Computed values

compound  symmetry  case  theory  remark  result
Br1 Ca1 Sb1 Zn1  P-3m1  temperature: 900, bands: hse06, carriers: electrons, doping: 19  r2SCAN's bands fitted to HSE06's (with spin-orbit coupling)  -  band gap used in the calculation (HSE06 with spin-orbit coupling) 0.83 eV
Ca5 Cl12 Mn1  C2/m  -  r2SCAN+U+rVV10  the magnetic order is undecided  largest atom-resolved magnetic moment 4.53 μB; magnetization 0.12 T; energetic preference for ferromagnetism over the lowest-lying alternative ordering 0.0 meV per magnetic atom
Al1 F6 Mg1 N1 O1  Ima2  -  BSE on r2SCAN  -  oxygen K-edge XANES linear dichroic signal 10.94 Mb; BSE core-exciton binding energy of the first O K-edge peak 7.3 eV
Li4TeO5  I4/m  -  DFT (r2SCAN)  or more  minimum interband spacing to the next-higher band over near-edge electron states 5.00 eV; vertical energy gap from the conduction band edge to the next band up 5.00 eV
ordered Ge0.1Si0.9C  Pmm2  -  DFT (r2SCAN)  -  total magnetic moment per atom 0.00 Bohr magnetons per atom
Nb3 O5 V1  P-1  -  r2SCAN+U  -  E_form -2.49 eV per atom
Er1 Hg1  Pm-3m  (110) surface  DFT (r2SCAN)  -  work function φ 3.72 eV
As7 Cd4 Ce1 Li1 Sr4  R3m  -  DFT (r2SCAN)  -  D_calc 5.49 g cm⁻³; energy relative to competing phases 32 meV atom⁻¹; cohesive energy of the solid 3.20 eV per atom